* Hf3Zr4N7 (C2/m): DFT (PBE) N(E) within ~0.4 eV of EF 0.324 states/eV per atom